CuLa<sub>3</sub>Ni in Cmcm, no. 63 by r2SCAN meta-GGA → average bond length from Ni to its 8 closest atoms 3.087 Å
Co<sub>3</sub>NiSi<sub>6</sub>V<sub>2</sub> in Fmm2, no. 42 by r2SCAN meta-GGA → average bond length from Ni to its 8 closest atoms 2.344 Å
Fe6Co3Ni in Amm2 by DFT (PBEsol) → average bond length from Ni to its 8 closest atoms 2.424 Å